## gas-phase dissociative ionization e⁻ + SiH3(OtBu) → SiH3 + OtBu⁺ (rearranged) + 2 e⁻
ωB97M-V//ωB97X-D3(BJ) results
remark: not checked against measurements
thermochemical threshold energy at 0 K: 10.58 eV

## gaseous RuI2(CO)3, name: tricarbonyldiiodoruthenium
ωB97M-V//ωB97X-D3(BJ) results
Ru 4d share of the extra electron's orbital in the relaxed anion: 43 %
I 5p share of the extra electron's orbital in the relaxed anion: 15 %
C 2p share of the extra electron's orbital in the relaxed anion: 14 %
C 2s share of the extra electron's orbital in the relaxed anion: 13 %
O 2p share of the extra electron's orbital in the relaxed anion: 6 %
share of the extra electron's orbital in the relaxed anion that lies outside the free atoms' occupied shells: 6 %

## thiospinel Zr2CuS4, geometry optimized at the r²SCAN level
PBEsol + Boltzmann transport with a constant mean free path results
remark: the same calculation in r2SCAN missed its lab check
apparent carrier density from the size of the mean Hall coefficient at 295 K: 0.766 ×10²² cm⁻³
Hall mobility at 295 K per nm of mean free path: 3.71 cm²/(V s)

## monoclinic HfO2 in P21/c, Zr on Hf's site next to interstitial N, charge +3, C1 symmetry, local vibrational mode: the 2nd highest of 2
PBEsol at r2SCAN's lattice results
remark: its lab check passed, but had no case like this; the structure may be metastable in r2SCAN; may lie within the host's longitudinal optical band
harmonic wavenumber (96-site cell, one k-point): 844 cm-1